crystal; space group; case; theory; remark; result
amorphous mixed oxide of indium, gallium and zinc in the atomic proportions 5:1:6; -; "O atom (neighbours Zn at 2.00 Å (which has 4 O), In at 2.08 Å (5 O), Zn at 2.10 Å (4 O), In at 2.13 Å (6 O); 3.52 Å from the defect) at interstitial H (charge -1; as H on metal; nearest metals Zn at 1.7 Å, In at 2.0 Å, In at 2.6 Å, Zn at 3.0 Å and Ga at 3.1 Å)"; HSE06 ΔSCF on r2SCAN geometries; "not checked against measurements; a learned potential made the glass; usually not the lowest form at this charge; without the cell's charged background, about 0.2 eV higher per unit of positive charge"; O 1s binding energy relative to the average for oxygen in the defect-free film 0.30 eV
monoclinic InGaZnO4 (indium gallium zinc oxide); P2/m; pair made of an In vacancy defect and Sn on the In site, Ga and Zn ordered in rows, charge -2, on the In site with 6 O at 2.15 to 2.21 Å and the In site with 6 O at 2.17 to 2.23 Å, atom: Sn with 6 O at 1.99 to 2.19 Å, part of the defect; DFT (r2SCAN); -; Sn Bader charge q (ground state) 2.50 e